{"formula": "wurtzite Al0.75Sc0.25N with 8.33% Zn and 8.33% Zr on the cation sublattice", "case": "stress-free, one quasi-random Al28Sc12Zr4Zn4N48 cell, lowest unconstrained path found for polarization reversal in 48 formula units", "xc": "r²SCAN", "remark": "not checked against measurements", "ΔEsw (switching barrier) [meV per formula unit]": 69.3}
{"formula": "m-hafnium oxide", "case": "zirconium dopant on a hafnium site adjacent to a lutetium dopant on a hafnium site, charge +1, spin 1, about C1 symmetry", "xc": "PBEsol on HSE06 geometries", "net unpaired spin on all hafnium atoms combined [electrons]": -0.05, "net unpaired spin on all lutetium atoms combined [electrons]": 0.03, "net unpaired spin on all oxygen atoms combined [electrons]": 2.04, "net unpaired spin on all zirconium atoms combined [electrons]": -0.01}
{"formula": "gallium arsenide", "case": "vacancy on the gallium sublattice adjacent to a tellurium dopant on an arsenic site, charge 0, spin 1, about C3v symmetry, nucleus: As with 4 Ga at 2.45 to 2.47 Å, 4.11 Å from the atom with the most spin, mean of 3 alike", "xc": "PBEsol on HSE06 geometries", "remark": "the ground state is unsure; probably depends on the cell's size; the isotropic part lacks core polarization; in a test radical the isotropic part was over 25% off the all-electron value", "A_iso(⁷⁵As) [MHz]": 4.24, "axial hyperfine interaction parameter b for ⁷⁵As (where A∥ = a + 2b) [MHz]": 5.70}
{"formula": "amorphous SiO2 bearing 4.1 fluorine atoms per square nanometer", "case": "C atom (bonded to 3 H and O) of intact adsorbed Hf(MeCp)2Me(OMe), coverage 0.69 per nm²", "xc": "HSE06 ΔSCF on r2SCAN+rVV10 geometries", "remark": "its lab check passed, but had no case like this; one small patch, and a learned potential made the glass; the surface is metastable, as it has a lower form; partly dissociated, with a bond stretched by over 18%", "C 1s BE (vs. E_vac of the adsorbate-free surface, one-point calibration to experiment) [eV]": 292.27}